[TASK] C on Si's site near the interface of nitrided SiO2 on 4H-SiC(11-20), 3.7 Å into the 4H-SiC from interface 2, at a site bonded to 4 C (remark: one site in one model; the same calculation in HSE06 missed its lab check): transition level above valence band of 4H-SiC (0/-1) = 2.89 eV
[HSE06] O vacancy near the (0001)-oriented 4H-SiC/Al₂O₃ interface, depth 3.4 Å in a-Al₂O₃ from interface 1 with the Si face (0001) of 4H-SiC, site with 3 Al neighbours (remark: one site in one model; a metastable level; includes a wider rearrangement of the stack; not converged with the cell's size; this method missed its lab check): transition level above valence band of 4H-SiC (+1/0) = 1.10 eV, transition level below conduction band of 4H-SiC (+1/0) = 2.04 eV, transition level above valence band of amorphous Al2O3 (+1/0) = 3.02 eV, transition level below conduction band of amorphous Al2O3 (+1/0) = 2.42 eV